Computed values

CaLa2Cu2Al7 [C2/m], neutral Ca-on-La antisite, 36-atom cell by r2SCAN+rVV10 → N(E) within ~0.4 eV of E_F 0.390 states/eV per atom
Sn2NbS6 [No. 12], lead incorporated on the tin sublattice, 1 in 12 by HSE06+D3(BJ) (remark: doubtful: the cells may differ in a second way, such as a distortion that only some of them made, so their differences needn't come from the stated change) → N(E) within ~0.4 eV of E_F 0.161 states/eV per atom
211 MAX phase AlTa2C, zirconium incorporated on the tantalum sublattice, 6.25% Zr by OFR2 → N(E) within ~0.4 eV of E_F 0.308 states/eV per atom
Co5Ti3 [No. 55] by DFT-PBEsol → N(E) within ~0.4 eV of E_F 0.825 states/eV per atom, spin polarization near the Fermi level -7.29 %, largest local magnetic moment (spin contribution) 0.188 μB
Pd3In [Pm-3m], Cu substituting for Pd, 1 in 24 by hybrid DFT (HSE06) → N(E) within ~0.4 eV of E_F 0.411 states/eV per atom
NbTiCN [No. 12], tungsten incorporated on the titanium sublattice (next to 5 C and 1 N), 1 in 12 by DFT (r2SCAN) → N(E) within ~0.4 eV of E_F 0.383 states/eV per atom
AlPtCa [No. 57] by HSE12 → N(E) within ~0.4 eV of E_F 0.323 states/eV per atom
IrCs2Cl4Br2 [No. 139] by DFT-PBEsol → N(E) within ~0.4 eV of E_F 0.662 states/eV per atom, spin polarization near the Fermi level -29.64 %, largest local magnetic moment (spin contribution) 0.580 μB
CoRu3Sc4 [No. 139], neutral hydrogen interstitial defect, 32-atom cell by hybrid DFT (HSE06) → N(E) within ~0.4 eV of E_F 0.451 states/eV per atom
Ga6Te3S2 [C2/m] by vdW-DF2 → N(E) within ~0.4 eV of E_F 0.346 states/eV per atom
Sr2Ag4SbAs3 [P-4m2], neutral Sb interstitial, 30-atom cell by hybrid DFT (HSE06) → N(E) within ~0.4 eV of E_F 0.189 states/eV per atom
Sn3Si3CGe5 [No. 8], phosphorus incorporated on the germanium sublattice (site 1 of 5), 1 in 15 by DFT (r2SCAN) → N(E) within ~0.4 eV of E_F 0.141 states/eV per atom
Al3Pt2 [No. 164], zinc incorporated on the platinum sublattice, 8.33% Zn by HSE12s → N(E) within ~0.4 eV of E_F 0.159 states/eV per atom
Ga4Rh2IrSr [No. 166], barium incorporated on the strontium sublattice, 1 in 4 by DFT-PBEsol → N(E) within ~0.4 eV of E_F 0.401 states/eV per atom
SnTi2N [No. 194], neutral vacancy on the nitrogen sublattice, 32-atom cell by SCAN+rVV10 → N(E) within ~0.4 eV of E_F 0.643 states/eV per atom
1T-platinum diselenide [No. 164], antimony incorporated on the platinum sublattice, 1 in 9 by DFT (r2SCAN) → N(E) within ~0.4 eV of E_F 0.253 states/eV per atom
RuPbO3 [No. 186] by DFT-PBEsol → N(E) within ~0.4 eV of E_F 0.573 states/eV per atom
indium antimonide-IV [No. 63], nickel incorporated on the indium sublattice (site 1 of 2), 1 in 12 by hybrid DFT (HSE06) (remark: doubtful: the cells may differ in a second way, such as a distortion that only some of them made, so their differences needn't come from the stated change) → N(E) within ~0.4 eV of E_F 0.332 states/eV per atom
SnFe3Ta2 [No. 194], indium incorporated on the tin sublattice, 1 in 6 by DFT (r2SCAN) → N(E) within ~0.4 eV of E_F 0.773 states/eV per atom, spin polarization near the Fermi level 41.82 %, net spin magnetic moment per cell 37.79 μB, largest local magnetic moment (spin contribution) 2.353 μB
PtCoWTi [No. 47] by DFT (r2SCAN) → N(E) within ~0.4 eV of E_F 0.821 states/eV per atom
MoTiS2Se2 [No. 6], neutral vacancy on the sulfur sublattice (site 2 of 4), 24-atom cell by r2SCAN+rVV10 → N(E) within ~0.4 eV of E_F 0.339 states/eV per atom
IrHfSr2O6 [No. 12] by DFT-PBEsol → N(E) within ~0.4 eV of E_F 0.422 states/eV per atom, spin polarization near the Fermi level -22.46 %, largest local magnetic moment (spin contribution) 0.403 μB
La2TiIr4Ge3 [P-4m2], neutral La interstitial, 30-atom cell by TASK (remark: doubtful: the average over energy may be far from the value at the Fermi level itself, and can even change the other way) → N(E) within ~0.4 eV of E_F 0.485 states/eV per atom
Ta4LaO12 [No. 229] by optPBE-vdW → N(E) within ~0.4 eV of E_F 0.391 states/eV per atom
Co3Ir3Mo2 [No. 187], ruthenium incorporated on the cobalt sublattice, 1 in 9 by r2SCAN+rVV10 → N(E) within ~0.4 eV of E_F 0.599 states/eV per atom, spin polarization near the Fermi level -7.36 %, net spin magnetic moment per cell 9.69 μB, largest local magnetic moment (spin contribution) 1.540 μB
Nb4B2SnS [No. 187], neutral vacancy on the sulfur sublattice, 32-atom cell by hybrid DFT (HSE06) → N(E) within ~0.4 eV of E_F 0.357 states/eV per atom
YZr2Pd9 [P4/mmm] by DFT-PBEsol → N(E) within ~0.4 eV of E_F 0.161 states/eV per atom
Y10In3Te3 [P-62m] by DFT (LDA) → N(E) within ~0.4 eV of E_F 0.836 states/eV per atom
La5B2N4O2 [No. 2], neutral vacancy on the oxygen sublattice, 26-atom cell by hybrid DFT (HSE06) → N(E) within ~0.4 eV of E_F 0.213 states/eV per atom
GaZrSc2N [No. 123], neutral vacancy on the zirconium sublattice, 30-atom cell by DFT (r2SCAN) → N(E) within ~0.4 eV of E_F 0.477 states/eV per atom
Al2Ti5C3 MAX phase, vanadium incorporated on the aluminum sublattice, 1 in 8 by DFT-PBEsol → N(E) within ~0.4 eV of E_F 0.458 states/eV per atom, spin polarization near the Fermi level 5.40 %, net spin magnetic moment per cell 2.018 μB, largest local magnetic moment (spin contribution) 1.464 μB
MoW2N3 [No. 1], neutral vacancy on the molybdenum sublattice, 36-atom cell by hybrid DFT (HSE06) → N(E) within ~0.4 eV of E_F 0.378 states/eV per atom